compound	space group	case	method	ionization energy [eV]
NaSbO2	C2/c	(001) surface, 8.7 Å film	vdW-DF-cx	4.53
HfO₂(100)	P4₂/nmc	slab thickness = 9.0 Å	revTPSS	5.00